First-principles data

crystal	space group	functional	volume [Å³/atom]
tetragonal SnZnCuAgTe₄	I4̄	PET-MAD-S 1.6 (machine-learned potential)	30.5
CsHgBrCl2	P21/m	DFT-r2SCAN	41.9